Computed values

When tetragonal CoTaSi in P4₂/mmc is calculated with PET-OMat-S (machine-learned potential), the E − E(F4̄3m ordering) is 356.2 meV atom⁻¹.

When cubic CoRuZrGe in P4̄3m is calculated with TM (remark: doubtful: it includes the strain energy of another functional's geometry), the E − E(F4̄3m ordering) is -41.83 meV atom⁻¹.

When tetragonal AlIrZrBe in P4₂/mmc is calculated with r2SCAN-L (remark: doubtful: it includes the strain energy of another functional's geometry), the E − E(F4̄3m ordering) is 128.1 meV atom⁻¹.

We ran TM on SrCaFeGeO6 in P4/nmm (remark: doubtful: it includes the strain energy of another functional's geometry) and found that its E − E(F4̄3m ordering) is -29.66 meV atom⁻¹.